DFT results

Calculations on Ca2GdO3 (P-3m1) with r²SCAN yield a computed band-gap energy of 0.0 eV.
With HSE06, we obtain for C6H16CdN2O11 (C2/c) a computed band-gap energy of 5.3 eV.